Crystal & Space group & System & Functional & Remark & Result & experiment \\
\hline
Ta2NbSbO10 & Pm & - & PET-OMAD-S (machine-learned potential) & without LO-TO splitting & highest optical phonon frequency at Γ 975 1/cm & - \\
VHfN$_{2}$ & P4/mmm, tetragonal & - & PBE & not the ground state & density of states within about 0.2 eV of the Fermi energy 0.706 states/eV per atom; ⟨v$_{F}$⟩ 3.764 10⁵ m/s; spin polarisation of the electronic states near the Fermi level 46.85 %; highest spin magnetic moment among all atomic sites 1.228 Bohr magnetons & - \\
zinc-blende AlAs & F-43m & -3% biaxial strain in the (110) plane & HSE06@PBE & - & calculated minimum vertical band gap 2.795 eV & unstrained AlAs (F-43m): smallest direct gap 3.1 eV (0 K, at zone centre) \\
SnHfSe$_{4}$ & Imma, orthorhombic & at the lattice parameters of HfSnS$_{4}$ & r2SCAN & - & mean nearest-neighbor separation 2.642 Å; average nearest-neighbor distance at the 3-coordinate Se site 2.659 Å & - \\